crystal & symmetry & system & theory & remark & net spin moment of the cell [μB] & largest spin moment on one atom [μB] \\
\hline
BeZnTe2 & P-4m2 & neutral Be vacancy, 32-atom cell & r2SCAN & doubtful: the moment doesn't fit the electron count, so bands are partly filled on this k-mesh & 0.889 & 0.074 \\